Computed values

We ran rev-vdW-DF2 on H2O adsorbed on Cl-precovered Rh(211) with 5.6 Cl atoms per nm² (periodic surface cell of 1.07 square nanometres) and found that its nearest-neighbour O_ads–Rh_surf distance is 2.23 angstrom and its length of the O–H bond in the adsorbed state is 0.98 angstrom.